[rev-vdW-DF2] the reaction SiH3CH3* → CH3* + SiH3* on Ni/Si-terminated NiSi(111) precovered with 5.2 CH3 per nm², 1.16 nm² cell (remark: not checked against measurements): reaction energy (each species adsorbed separately) = 0.37 eV
[r2SCAN+rVV10//rev-vdW-DF2] reaction Ir(cyclo[CH2CH2CHCHCH2CHCHCH])(MeCp)* → Ir(MeCp)* + cyclo[CH2CH2CHCHCH2CHCHCH]* on Ir(100) (remark: this method puts whole depositions too far uphill; an adsorbate's ring lies on the surface, and has nearly left its metal; close to its periodic image, so may depend on the cell's size): reaction energy (each species adsorbed separately) = -0.81 eV
[ωB97M-V//r2SCAN+rVV10 with a CCSD(T) cluster correction] α-cristobalite SiO2(101) surface with 2.4 trimethylsiloxy groups/nm² and 2.4 OH/nm², etch step (*O)Si(CH3)3 + HF(g) + NH3(g) → *OH + NH3(g) + SiF(CH3)3(g) (HF breaking the last Si-O back bond, with NH3 as the proton's relay), A = 1.63 nm² per surface cell (remark: not checked against measurements): reaction energy (from the separated reactants to the separated products) = -0.26 eV, reaction energy (from the separated reactants to the adsorbed products, before desorption) = -1.28 eV, desorption energy of both gaseous products = 1.03 eV
[optB88-vdW//rev-vdW-DF2] decomposition of surface-bound HCHO to surface-bound HCO and H on Mo(110) with 6.2 coadsorbed Br atoms per nm², lateral cell area: 1.12 nm² (remark: not checked against measurements): reaction energy (each species adsorbed separately) = -0.61 eV
[optB88-vdW//rev-vdW-DF2] the reaction HCOOH* → CHOH* + O* on Ru(0001) precovered with 1.9 (MeCp) per nm², 1.59 nm² cell (remark: not checked against measurements; an adsorbed state may be short-lived): reaction energy (each species adsorbed separately) = -0.50 eV
[r2SCAN+rVV10] Si28B6P4O75 model of BPSG with three B and two P for every 14 Si, reaction B-O + H2S → B-SH + H-O of one molecule with one B-O bond, attack on B with 3 O ligands, at one bond of length 1.37 Å selected for a low TS, leaving O attached to 1 B and 1 Si at 118° relative to the bond (remark: this method missed its lab check on reaction energies; the glass is a bond-switching model; the attacked bond doesn't fully break): reaction energy (from the free gas and the empty glass, negative if favourable) = 0.73 eV
[RPBE//rev-vdW-DF2] dissociation of adsorbed Al(CH3)ClF into adsorbed Al(CH3)F and Cl on the Al/Ru-terminated RuAl(110) surface (remark: this method puts whole depositions too far uphill): reaction energy (each species adsorbed separately) = 0.13 eV
[optB88-vdW//rev-vdW-DF2] cyclo[CH(O)CHCH2CH2CHCH]* + O* → cyclo[CH(O)CHCHCH2CHCH]* + OH* on Rh(100) (remark: not checked against measurements): reaction energy (each species adsorbed separately) = -0.51 eV
[HSE06-D3(BJ)//r2SCAN+rVV10] otherwise H-covered Si(001)-2×1, reaction CH3* + H* → CH4(g) (recombinative desorption) at facing atoms of two dimer rows (Si-CH3 and Si-H), 2.36 nm² cell (remark: not checked against measurements): reaction energy (to the separated products) = 2.14 eV, reaction energy (to the adsorbed products, before desorption) = 1.97 eV, desorption energy of the gaseous product = 0.17 eV
[RPBE//rev-vdW-DF2] reaction TaH(NH3)Cp2* → TaH(NH2)Cp2* + H* on N-terminated ε-TaN(10-11) (remark: this method puts whole depositions too far uphill; an adsorbate's ring lies on the surface, and has nearly left its metal): reaction energy (each species adsorbed separately) = -1.09 eV
[rev-vdW-DF2//r2SCAN+rVV10] bare α-Al2O3(1-102), etch step (*F)2(*O)(*OH)2AlF → the surface without it + AlF3(g) (AlF3 leaving; once the site has reacted with 3 HF), 1.22 nm² cell (remark: not checked against measurements; other bonds change too): reaction energy (to the separated products) = 3.59 eV, desorption energy of the gaseous product = 3.24 eV
[r2SCAN+rVV10] bare Ge(111), with adatoms and rest atoms (2×2), etch step F2(g) → 2 F (each on 1 Ge) (F2 breaking its F-F bond), 1.66 nm² slab model (remark: not checked against measurements): reaction energy (from the separated reactants to the product) = -7.21 eV
[RPBE//rev-vdW-DF2] reaction TiCl4* + SiH3* → TiCl3* + SiH3Cl* on Si/Ti-terminated C54-TiSi2(131) (axes a < b < c) (remark: this method puts whole depositions too far uphill): reaction energy (each species adsorbed separately) = -0.26 eV
[r2SCAN+rVV10] otherwise adsorbate-free InAs(110) surface, reaction In(CH3)2* → InCH3* + CH3* (decomposition of an adsorbed fragment; the group's CH3 moves to a surface In atom that is three or more bonds from its site, and its In atom bonds to a surface In atom that is bonded to its site) at two bonded surface atoms (In-CH3 and As-In(CH3)2), lateral cell area of 1.57 nm² (remark: not checked against measurements): reaction energy = 0.36 eV, reaction energy (to the product, at the best site found) = 0.13 eV
[RPBE//rev-vdW-DF2] surface step CCHCHCHC* → CHCHC* + CHC* on Al-terminated ZrAl3(110) with the D0₂₃ structure (remark: not checked against measurements): reaction energy (each species adsorbed separately) = 0.44 eV
[optB88-vdW//rev-vdW-DF2] the reaction CH3N(CH2)CH3* → CH3N(CH2)CH2* + H* on Al/Cu-terminated η2-CuAl(001) (axes b < c < a) (remark: not checked against measurements): reaction energy (each species adsorbed separately) = -0.10 eV
[RPBE//rev-vdW-DF2] H loss from SiH2Cl2* to give SiHCl2* and H* on the Si-terminated (10-12) facet of NbSi2 already carrying 5.2 I adatoms per nm², lateral cell area: 1.53 nm² (remark: not checked against measurements; the surface itself rearranges): reaction energy (each species adsorbed separately) = -0.08 eV
[rev-vdW-DF2] the reaction IrCl* → Ir* + Cl* on Al/Ir-terminated IrAl(110) precovered with 3.9 I per nm², 1.02 nm² cell (remark: this method puts whole depositions too far uphill): reaction energy (each species adsorbed separately) = 0.26 eV
[optB88-vdW//rev-vdW-DF2] Al(C2H5)Cl* → Al(C2H5)* + Cl* on the Al-terminated NiAl(100) surface (remark: this method puts whole depositions too far uphill): reaction energy (each species adsorbed separately) = -0.54 eV
[r2SCAN+rVV10//rev-vdW-DF2] the reaction SiH4* → SiH3* + H* on Ru/Si-terminated CsCl-type RuSi(110) precovered with 2.1 tmm per nm², 0.97 nm² cell, tmm: trimethylenemethane (remark: not checked against measurements; it may split as it lands): reaction energy (each species adsorbed separately) = -0.20 eV
[RPBE//rev-vdW-DF2] reaction Mo((CH3)3CN)2(N(CH3)2)2* → Mo((CH3)3CN)2(CH3NCH2)(N(CH3)2)* + H* on Mo/Si-terminated tetragonal MoSi2(110) (remark: this method puts whole depositions too far uphill): reaction energy (each species adsorbed separately) = 0.18 eV
[PBE0-D3(BJ) on r2SCAN+rVV10 geometries] a-GeS2, reaction S-S + HCl → S-Cl + H-S of one molecule with one S-S bond, search over bonds of this kind, lowest result (remark: the same calculation in r2SCAN+rVV10 missed its lab check on reaction energies; a learned potential made the glass): reaction energy (from the free gas and the empty glass, negative if favourable) = -0.34 eV
[ωB97M-V//r2SCAN+rVV10] GaAs(110) with one OH on each top Ga and one H on each top As, etch step *Ga + *AsH2 + HBr(g) → *Ga-Br + AsH3(g) (HBr turning AsH2 into AsH3; once the site has reacted with 1 HBr), A = 1.35 nm² per surface cell (remark: not checked against measurements; other bonds change too; the surface is metastable, as it has a lower form): reaction energy (from the separated reactants to the separated products, at the best site found) = -0.45 eV
[RPBE//rev-vdW-DF2] SiH2SiH2* dissociation to 2 SiH2* on the Si termination of Mo3Si(110), precovered with 4.4 Cl per nm², lateral cell area: 1.35 nm² (remark: not checked against measurements): reaction energy (each species adsorbed separately) = -0.28 eV
[RPBE//r2SCAN+rVV10] Cl-terminated Si0.5Ge0.5(100)-(2×1) surface with one Cl per dimer atom, etch step (*Ge)2(*SiCl)GeCl → the surface without it + GeCl2(g) (GeCl2 leaving, with its neighbour's Cl), Ge site with starting neighbours Cl 2.16 Å, Ge 2.44 Å, Ge 2.45 Å, Si 2.47 Å, cell area 1.22 nm² (remark: r2SCAN+rVV10 missed its lab check on desorption; for the first to leave a perfect terrace; one random arrangement of the alloy): reaction energy (to the separated products) = 2.92 eV
[rev-vdW-DF2] the reaction HN(CH3)2* → N(CH3)2* + H* on Al-terminated γ-TiAl(110) precovered with 17.5 Al per nm², 1.37 nm² cell (remark: not checked against measurements): reaction energy (each species adsorbed separately) = -0.38 eV
[rev-vdW-DF2//r2SCAN+rVV10] bare Pt(111), reaction AlMe2(OiPr) → AlMe(OiPr)* + Me* (dissociative adsorption), 1.07 nm² cell (remark: not checked against measurements; its electronic state is in doubt): reaction energy (from the separated reactants to the product) = -2.74 eV
[RPBE//rev-vdW-DF2] reaction Ni(tmeda)Cl* + Al(CH3)3Cl* → Ni(tmeda)(CH3)Cl* + Al(CH3)2Cl* on Al-terminated Ni2Al3(10-11), tmeda: tetramethylethylenediamine (remark: this method puts whole depositions too far uphill; a bond is so stretched that an adsorbate may be little more than its pieces): reaction energy (each species adsorbed separately) = 0.32 eV
[rev-vdW-DF2] surface reaction Hf(CH3)* + H* → Hf* + CH4* at the Si-terminated HfSi(210) facet (axis convention b < c < a) (remark: this method puts whole depositions too far uphill): reaction energy (each species adsorbed separately) = 0.49 eV
[optB88-vdW//rev-vdW-DF2] P(CH3)3* dissociating to P(CH3)2* + CH3* on Al/Cu-terminated θ-CuAl2 (101) (remark: not checked against measurements): reaction energy (each species adsorbed separately) = -0.10 eV
[ωB97M-V//r2SCAN+rVV10] amorphous GaF3, ligand transfer F* + TiCl4 → Cl* + TiFCl3, which hands Cl to a top Ga atom (originally bonded to 5 F), 1.39 nm² cell (remark: not checked against measurements; one site of one small amorphous model): reaction energy (from the separated reactants to the separated products) = -0.64 eV, reaction energy (from the separated reactants to the adsorbed products, before desorption) = -1.19 eV, desorption energy of the gaseous product = 0.54 eV
[rev-vdW-DF2//r2SCAN+rVV10] clean anatase TiO2(001), etch step *Ti + *OH + HBr(g) → *Ti-Br + H2O(g) (HBr turning OH into H2O; once the site has reacted with 1 HBr), A = 1.28 nm² per surface cell (remark: not checked against measurements; the surface is metastable, as it has a lower form): reaction energy (from the separated reactants to the separated products) = -0.15 eV